We ran revTPSS on ordered In0.5Al0.5Sb (P3m1) and found that its theoretical bandgap is 0.63 eV.